HSE06 predicts that Ag5Cu in P4/mmm has a calculated VBM–CBM gap of 0.0 eV.

HSE06 gives Au3Mg in I4/mmm (+1% [001] uniaxial strain) a calculated VBM–CBM gap of 0.0 eV.

HSE06 gives MoAg2 in Immm a calculated VBM–CBM gap of 0.0 eV.

r2SCANh predicts that BeTe in F-43m has a calculated VBM–CBM gap of 2.8 eV. In the lab, it shows a band gap of 2.8 eV (zinc blende, 300 K, indirect, optical reflection).

LDA gives VPt2Se5Te in P3m1 a calculated VBM–CBM gap of 0.0 eV.

optB88-vdW predicts that Co4IrAl5 in P4/mmm has a calculated VBM–CBM gap of 0.0 eV.

PBEsol predicts that MgHF in I41md has a calculated VBM–CBM gap of 4.9 eV.

HSE06 predicts that GeSe2 in P41212 has a calculated VBM–CBM gap of 2.1 eV. As measured, GeSe2 (amorphous) has an optical gap of 2.25 eV.

HSE06 predicts that Al2W3Ni in C2 (under an applied pressure of 8 GPa) has a calculated VBM–CBM gap of 0.0 eV.

HSE06 predicts that Sn2Zn3Te2O3 in P1 has a calculated VBM–CBM gap of 1.1 eV.

PBEsol+DMFT predicts that CsVCl3 in P63/mmc (+1.5% biaxial strain in the (0001) plane, other dimensions held) has a calculated VBM–CBM gap of 2.0 eV.

DD-r2SCANH predicts that anti-Ruddlesden–Popper Ca4As2O in I4/mmm ((100) biaxial strain, ε∥ = +1.5%, ε⊥ = 0) has a calculated VBM–CBM gap of 2.2 eV.

HISS gives Nb2Au in C2/m a calculated VBM–CBM gap of 0.0 eV.

CAM-B3LYP gives Ga2PSb in Pmc21 (lattice fixed to that of Al2PSb) a calculated VBM–CBM gap of 3.3 eV.

r2SCAN0 gives ZrSn2S4Se2 in C2/m (biaxially strained by -1.5% in the (001) plane) a calculated VBM–CBM gap of 2.0 eV.

r2SCAN+D3(BJ) gives C18H4F4N4S4 in P-1 a calculated VBM–CBM gap of 1.3 eV.